Computed values

PET-MAD-S 1.6 (machine-learned potential) run on B2 CoGa [Pm-3m], +1.6% uniaxial strain along [111], other dimensions held finished: minimum optical phonon frequency ω_min at the Γ point (imaginary modes negative) = 222.2 cm-1